When TiMnAs [P-62m] is calculated with r2SCAN, the Ti 3d projected DOS at the Fermi level (states/eV per Ti atom) is 0.77, the Mn 3d projected DOS at the Fermi level (states/eV per Mn atom) is 0.60, the As 4s projected DOS at the Fermi level (states/eV per As atom) is 0.006 and the As 4p projected DOS at the Fermi level (states/eV per As atom) is 0.058.

When Rh<sub>2</sub>InSi [Cmcm] is calculated with r2SCAN, the Rh 4d projected DOS at the Fermi level (states/eV per Rh atom) is 0.35, the In 5s projected DOS at the Fermi level (states/eV per In atom) is 0.021, the In 5p projected DOS at the Fermi level (states/eV per In atom) is 0.19 and the Si 3p projected DOS at the Fermi level (states/eV per Si atom) is 0.17.

When Y<sub>2</sub>Ni<sub>15</sub>Ga<sub>2</sub> [R-3m] is calculated with r2SCAN, the Y 4d projected DOS at the Fermi level (states/eV per Y atom) is 0.33, the Ni 3d projected DOS at the Fermi level (states/eV per Ni atom) is 0.89, the Ga 4s projected DOS at the Fermi level (states/eV per Ga atom) is 0.088 and the Ga 4p projected DOS at the Fermi level (states/eV per Ga atom) is 0.29.

When CaTi<sub>4</sub>Ir<sub>5</sub> [P4/mmm] is calculated with r2SCAN, the Ca 3d projected DOS at the Fermi level (states/eV per Ca atom) is 0.23, the Ti 3d projected DOS at the Fermi level (states/eV per Ti atom) is 0.96 and the Ir 5d projected DOS at the Fermi level (states/eV per Ir atom) is 0.34.

When Er<sub>2</sub>Ni<sub>2</sub>Sn [P4/mbm] is calculated with r2SCAN, the Er 5d projected DOS at the Fermi level (states/eV per Er atom) is 0.57, the Ni 3d projected DOS at the Fermi level (states/eV per Ni atom) is 0.36, the Sn 5s projected DOS at the Fermi level (states/eV per Sn atom) is 0.027 and the Sn 5p projected DOS at the Fermi level (states/eV per Sn atom) is 0.36.

When MgHfPd<sub>2</sub>Ga<sub>2</sub> [P-3m1] is calculated with r2SCAN, the Hf 5d projected DOS at the Fermi level (states/eV per Hf atom) is 1.05, the Pd 4d projected DOS at the Fermi level (states/eV per Pd atom) is 0.27, the Ga 4s projected DOS at the Fermi level (states/eV per Ga atom) is 0.030 and the Ga 4p projected DOS at the Fermi level (states/eV per Ga atom) is 0.45.

We ran r2SCAN on Ta3RhBe8 [P3m1] and found that its Ta 5d projected DOS at the Fermi level (states/eV per Ta atom) is 0.73 and its Rh 4d projected DOS at the Fermi level (states/eV per Rh atom) is 0.30.

When FeRh<sub>2</sub>IrO<sub>8</sub> [Cmmm] is calculated with r2SCAN+U, the Fe 3d projected DOS at the Fermi level (states/eV per Fe atom) is 0.13, the Rh 4d projected DOS at the Fermi level (states/eV per Rh atom) is 0.60, the Ir 5d projected DOS at the Fermi level (states/eV per Ir atom) is 1.07 and the O 2p projected DOS at the Fermi level (states/eV per O atom) is 0.30.

We ran r2SCAN on Zr<sub>3</sub>Pd<sub>4</sub>Sb<sub>4</sub> [Pm] and found that its Zr 4d projected DOS at the Fermi level (states/eV per Zr atom) is 0.40, its Pd 4d projected DOS at the Fermi level (states/eV per Pd atom) is 0.096, its Sb 5s projected DOS at the Fermi level (states/eV per Sb atom) is 0.008 and its Sb 5p projected DOS at the Fermi level (states/eV per Sb atom) is 0.10.

We ran r2SCAN on CoP [Cmc21] and found that its Co 3d projected DOS at the Fermi level (states/eV per Co atom) is 0.62 and its P 3p projected DOS at the Fermi level (states/eV per P atom) is 0.15.

When ScPd2Pt5 [I4/mmm] is calculated with r2SCAN, the Sc 3d projected DOS at the Fermi level (states/eV per Sc atom) is 0.13, the Pd 4d projected DOS at the Fermi level (states/eV per Pd atom) is 1.04 and the Pt 5d projected DOS at the Fermi level (states/eV per Pt atom) is 1.06.

When BaCa<sub>2</sub>Zn<sub>4</sub> [Immm] is calculated with r2SCAN, the Ba 5d projected DOS at the Fermi level (states/eV per Ba atom) is 1.11, the Ca 3d projected DOS at the Fermi level (states/eV per Ca atom) is 0.67 and the Zn 3d projected DOS at the Fermi level (states/eV per Zn atom) is 0.005.

When La<sub>5</sub>B<sub>3</sub>O<sub>13</sub> [P6<sub>3</sub>/m] is calculated with r2SCAN, the La 5d projected DOS at the Fermi level (states/eV per La atom) is 0.062, the La 4f projected DOS at the Fermi level (states/eV per La atom) is 0.052, the B 2p projected DOS at the Fermi level (states/eV per B atom) is 0.003 and the O 2p projected DOS at the Fermi level (states/eV per O atom) is 0.76.

When cubic perovskite CsAuCl<sub>3</sub> is calculated with r2SCAN+rVV10, the Au 5d projected DOS at the Fermi level (states/eV per Au atom) is 0.37 and the Cl 3p projected DOS at the Fermi level (states/eV per Cl atom) is 0.16.

We ran r2SCAN on YPd<sub>15</sub>In<sub>4</sub> [P4/mmm] and found that its Y 4d projected DOS at the Fermi level (states/eV per Y atom) is 0.38, its Pd 4d projected DOS at the Fermi level (states/eV per Pd atom) is 0.67, its In 5s projected DOS at the Fermi level (states/eV per In atom) is 0.19 and its In 5p projected DOS at the Fermi level (states/eV per In atom) is 0.16.

We ran r2SCAN on filled skutterudite TbFe₄P₁₂ and found that its Tb 5d projected DOS at the Fermi level (states/eV per Tb atom) is 0.065, its Fe 3d projected DOS at the Fermi level (states/eV per Fe atom) is 0.72 and its P 3p projected DOS at the Fermi level (states/eV per P atom) is 0.23.

We ran r2SCAN on Ba<sub>3</sub>Pd<sub>4</sub>P<sub>4</sub> [C2/m] and found that its Ba 5d projected DOS at the Fermi level (states/eV per Ba atom) is 0.35, its Pd 4d projected DOS at the Fermi level (states/eV per Pd atom) is 0.44 and its P 3p projected DOS at the Fermi level (states/eV per P atom) is 0.56.

When Gd<sub>4</sub>SiCl<sub>6</sub> [Pbam] is calculated with r2SCAN+rVV10, the Gd 5d projected DOS at the Fermi level (states/eV per Gd atom) is 0.52, the Gd 4f projected DOS at the Fermi level (states/eV per Gd atom) is 0.054, the Si 3p projected DOS at the Fermi level (states/eV per Si atom) is 0.048 and the Cl 3p projected DOS at the Fermi level (states/eV per Cl atom) is 0.027.

When K<sub>2</sub>MgU<sub>2</sub>Se<sub>6</sub> [C2/m] is calculated with r2SCAN+rVV10, the U 6d projected DOS at the Fermi level (states/eV per U atom) is 0.057, the U 5f projected DOS at the Fermi level (states/eV per U atom) is 1.06 and the Se 4p projected DOS at the Fermi level (states/eV per Se atom) is 0.048.

When La<sub>4</sub>ZrZn<sub>5</sub> [P4/mmm] is calculated with r2SCAN, the La 5d projected DOS at the Fermi level (states/eV per La atom) is 1.44, the La 4f projected DOS at the Fermi level (states/eV per La atom) is 0.14, the Zr 4d projected DOS at the Fermi level (states/eV per Zr atom) is 0.79 and the Zn 3d projected DOS at the Fermi level (states/eV per Zn atom) is 0.017.

We ran r2SCAN on Ti<sub>2</sub>MoFe [P4/mmm] and found that its Ti 3d projected DOS at the Fermi level (states/eV per Ti atom) is 0.75, its Mo 4d projected DOS at the Fermi level (states/eV per Mo atom) is 1.00 and its Fe 3d projected DOS at the Fermi level (states/eV per Fe atom) is 1.12.

We ran r2SCAN on Ni<sub>6</sub>Be<sub>5</sub>B [Cmmm] and found that its Ni 3d projected DOS at the Fermi level (states/eV per Ni atom) is 0.50 and its B 2p projected DOS at the Fermi level (states/eV per B atom) is 0.27.

We ran r2SCAN on Sc2TiAl3 [Imma] and found that its Sc 3d projected DOS at the Fermi level (states/eV per Sc atom) is 0.63, its Ti 3d projected DOS at the Fermi level (states/eV per Ti atom) is 1.02 and its Al 3p projected DOS at the Fermi level (states/eV per Al atom) is 0.11.

When Nb<sub>6</sub>C<sub>3</sub>N [R3] is calculated with r2SCAN, the Nb 4d projected DOS at the Fermi level (states/eV per Nb atom) is 0.77, the C 2p projected DOS at the Fermi level (states/eV per C atom) is 0.18 and the N 2p projected DOS at the Fermi level (states/eV per N atom) is 0.16.

We ran r2SCAN on Ni<sub>5</sub>Pt<sub>2</sub>Si<sub>3</sub> [Cmc2<sub>1</sub>] and found that its Ni 3d projected DOS at the Fermi level (states/eV per Ni atom) is 0.63, its Pt 5d projected DOS at the Fermi level (states/eV per Pt atom) is 0.23 and its Si 3p projected DOS at the Fermi level (states/eV per Si atom) is 0.31.

When Ni6B2P [Immm] is calculated with r2SCAN, the Ni 3d projected DOS at the Fermi level (states/eV per Ni atom) is 0.51, the B 2p projected DOS at the Fermi level (states/eV per B atom) is 0.24 and the P 3p projected DOS at the Fermi level (states/eV per P atom) is 0.28.

When LaCu<sub>6</sub>Ga<sub>6</sub> [Immm] is calculated with r2SCAN, the La 5d projected DOS at the Fermi level (states/eV per La atom) is 0.46, the La 4f projected DOS at the Fermi level (states/eV per La atom) is 0.075, the Cu 3d projected DOS at the Fermi level (states/eV per Cu atom) is 0.080, the Ga 4s projected DOS at the Fermi level (states/eV per Ga atom) is 0.043 and the Ga 4p projected DOS at the Fermi level (states/eV per Ga atom) is 0.22.

We ran r2SCAN on Ti4Ir5Zn [P4/mmm] and found that its Ti 3d projected DOS at the Fermi level (states/eV per Ti atom) is 1.04, its Ir 5d projected DOS at the Fermi level (states/eV per Ir atom) is 0.29 and its Zn 3d projected DOS at the Fermi level (states/eV per Zn atom) is 0.007.

When La<sub>2</sub>Pd<sub>4</sub>SnP<sub>3</sub> [P-4m2] is calculated with r2SCAN, the La 5d projected DOS at the Fermi level (states/eV per La atom) is 0.40, the La 4f projected DOS at the Fermi level (states/eV per La atom) is 0.078, the Pd 4d projected DOS at the Fermi level (states/eV per Pd atom) is 0.30, the Sn 5s projected DOS at the Fermi level (states/eV per Sn atom) is 0.087, the Sn 5p projected DOS at the Fermi level (states/eV per Sn atom) is 0.23 and the P 3p projected DOS at the Fermi level (states/eV per P atom) is 0.41.

We ran r2SCAN on CoIn<sub>2</sub> [P-1] and found that its Co 3d projected DOS at the Fermi level (states/eV per Co atom) is 0.81, its In 5s projected DOS at the Fermi level (states/eV per In atom) is 0.066 and its In 5p projected DOS at the Fermi level (states/eV per In atom) is 0.23.

We ran r2SCAN on W2C [Pnnm] and found that its W 5d projected DOS at the Fermi level (states/eV per W atom) is 0.63 and its C 2p projected DOS at the Fermi level (states/eV per C atom) is 0.097.

When La<sub>2</sub>C [Cmce] is calculated with r2SCAN+rVV10, the La 5d projected DOS at the Fermi level (states/eV per La atom) is 0.67, the La 4f projected DOS at the Fermi level (states/eV per La atom) is 0.056 and the C 2p projected DOS at the Fermi level (states/eV per C atom) is 0.089.